Simulation summary

- reaction W(CO)3(NH3)(g) + e⁻ → W(CO)3⁻(g) + NH3(g): r2SCAN-D4//ωB97X-D3(BJ) (remark: not checked against measurements) thermodynamic threshold energy at 0 K -0.28 eV
- amorphous In-Zn oxide (In:Zn = 1:1), O atom (of a hydroxyl; neighbours In at 2.09 Å (which has 5 O), Zn at 2.21 Å (5 O), In at 2.24 Å (6 O); H at 1.005 Å; 1.0 Å from the defect) at interstitial H (charge +1; as a hydroxyl; nearest metals In at 2.5 Å, In at 2.7 Å, In at 2.7 Å, Zn at 2.8 Å and Zn at 2.9 Å): r2SCAN with a full core hole (remark: such values missed their lab check; a learned potential made the glass; includes a lasting rearrangement of the glass) O K-edge onset energy relative to that of the same atom in the defect-free cell 1.96 eV, shift of the intensity-weighted mean energy of the O K-edge absorption vs. the same atom with the defect absent 0.97 eV
- La-doped wurtzite Al0.67Sc0.33N with La on 8.33% of cation sites, stress-free, Al28Sc16La4N48 SQS supercell, one configuration, monodomain: LDA (remark: the same calculation in r2SCAN+rVV10 missed its lab check) piezoelectric coefficient d33 25.7 pm/V, piezoelectric coefficient d31 -10.0 pm/V, piezoelectric coefficient d15 -5.8 pm/V, d33,f (clamped film, along c) 13.09 pm/V
- WCl5 on hydroxylated m-HfO2(-111) (2.3 terminal OH, 2.3 bridging OH, 2.3 H2O per nm²), molecular adsorbate, areal density 0.76 nm⁻²: r2SCAN+rVV10 (remark: not checked against measurements; a bond of the surface opens) adsorbate binding energy E_b (more negative = stronger binding) -3.24 eV
- reduced-density amorphous InGaZnO4 (ρ = 4.75 g cm⁻³), O atom (neighbours Ga at 1.80 Å (which has 3 O), Ga at 1.86 Å (4 O), Zn at 2.01 Å (4 O); 2.18 Å from the defect) at an O vacancy (charge +2; the missing O was bonded to 1 In, 1 Ga and 1 Zn; nearest metals Zn at 1.9 Å, In at 2.2 Å, Ga at 2.5 Å, Ga at 3.2 Å and Ga at 3.3 Å), convolved with a 1 eV broadening function, energies calibrated on the observed peak of ZnO: LAK with a full core hole on r2SCAN geometries (remark: not checked against measurements; a learned potential made the glass) X-ray absorption cross-section σ at O K-edge peak 1 of 2 1.13 Mb, O K-edge XANES peak height (absolute cross section, 2nd of 2 peaks) 0.93 Mb
- the reaction CH3CH2OH* + F* → CH3CH2O* + HF* on Ru(0001): harmonic transition-state theory on rev-vdW-DF2 (remark: this method missed its lab check on barriers) log10 of the reverse rate coefficient in s⁻¹ per surface site at 300 °C, for unit coverages of the reacting species 11.3
- atomic H adsorbed on Cu(100), with half a layer of Cl in fourfold hollows (c(2×2)), 0.99 adsorbates per nm²: vdW-DF2 (remark: not checked against measurements) adsorbate binding energy E_b (more negative = stronger binding) -2.00 eV, ΔE_ads relative to ½ H2(g) 0.45 eV
- lone indium adatom on suspended monolayer 1H-MoTe2 with one oxygen dopant replacing an Te atom of the upper face: rev-vdW-DF2 on r2SCAN+rVV10 geometries (remark: the same calculation in r2SCAN+rVV10 missed its lab check) binding energy at the global-minimum site with respect to the free atom, positive if bound 1.83 eV, saddle-point energy for permeation relative to the free atom 1.69 eV, most favourable site energy, adatom on the perfect sheet taken as zero -0.68 eV, E_TS for penetration vs. adatom on the pristine sheet 2.84 eV